Formula & Symmetry & Functional & Remark & Result \\
\hline
PbMg₂SiAs₄ & I-4 & r2SCAN meta-GGA & - & hole mass (harmonic mean over directions) 0.216 m_e \\
AgAlSO5 & C2/c & r2SCAN+D3(BJ)-ATM & - & hole mass (harmonic mean over directions) 4.009 m_e \\
GaCsSbH & P3m1 & DFT (PBEsol) & - & hole mass (harmonic mean over directions) 0.104 m_e; shear modulus (Hill average) 17.00 GPa; Young's modulus (Hill average) 42.32 GPa; elastic constant C11 67.27 GPa; elastic constant C12 19.22 GPa \\
lithium gallium telluride (LiGaTe₂) & P-4m2 & PBEsol+D3(BJ) & doubtful & hole mass (harmonic mean over directions) 0.253 m_e \\
potassium lithium tin telluride (K₂Li₂SnTe₄) & Fmm2 & r2SCAN+D3(BJ)-ATM & - & hole mass (harmonic mean over directions) 0.705 m_e \\
ordered Sr₀.₈Ca₀.₂Te & I4/mmm & DFT (PBEsol) & - & hole mass (harmonic mean over directions) 0.325 m_e; shear modulus (Hill average) 22.38 GPa; Young's modulus (Hill average) 55.74 GPa; elastic constant C11 64.69 GPa; elastic constant C12 33.69 GPa \\
cesium gold phosphide (Cs₂AuP) & Cmcm & r2SCAN meta-GGA & - & hole mass (harmonic mean over directions) 0.832 m_e; highest zone-centre vibration of the computed cell 291.5 cm⁻¹ \\
CaTc2O8 & P-3m1 & rVV10 & doubtful & hole mass (harmonic mean over directions) 3.154 m_e \\
GaSeI & P2₁/m & rVV10 & doubtful & hole mass (harmonic mean over directions) 0.493 m_e \\
Hg₄Mg₂Se₃S₃ & P1 & WC & - & hole mass (harmonic mean over directions) 0.171 m_e; energy of mixing from MgHg2S3 and MgHg2Se3 in the Imm2 structure -3.596 meV/atom \\
In5GaP6 & P31m & DFT (PBEsol) & - & hole mass (harmonic mean over directions) 0.163 m_e; shear modulus (Hill average) 34.28 GPa; Young's modulus (Hill average) 88.26 GPa; elastic constant C11 118.5 GPa; elastic constant C12 49.70 GPa \\
PbGe4SiN8 & R3m & mBJ & - & hole mass (harmonic mean over directions) 0.861 m_e \\